## monoclinic Cu<sub>6</sub>Co<sub>6</sub>Zr<sub>2</sub>P<sub>7</sub> (No. 6)
PBE results
formation energy per atom: -0.49 eV/atom

## orthorhombic Pb<sub>2</sub>Cs<sub>2</sub>Br<sub>3</sub>Cl<sub>3</sub> (No. 69)
r2SCAN results
average distance from Cl to its 2 nearest neighbors: 2.833 angstrom